At the r²SCAN level, Hg (space group Pm-3m) shows a formation enthalpy of 0.00 eV atom⁻¹.
According to r²SCAN, dilute-limit Mo incorporation in trigonal Ni15MoSi24 (space group #156) has a dissolution energy of the dopant of 1.60 eV, a dissolution energy per dopant atom at saturation of 2.81 eV, a dopant relaxation volume of 10.0 Å^3 and a dopant–vacancy binding energy of 0.48 eV.
At the r2SCAN+rVV10 level, Ba2Ca3Mg2 (space group I4/mmm) shows an equilibrium crystal shape (ECS) elongation of 1, a Wulff shape flatness of 1.369, a fractional area of the dominant set of symmetry-equivalent faces on the Wulff polyhedron of 30 %, a surface energy weighted by Wulff facet area fractions of 0.48 J/m^2, an E_f of a 5 nm nanoparticle of 0.133 eV atom⁻¹ and a particle sphericity from the Wulff construction of 0.91.
At the RPBE level, orthorhombic FeTaSi2 (001) (space group #55) (slab: large) shows an E_ads of CO (RPBE) of -1.483 eV.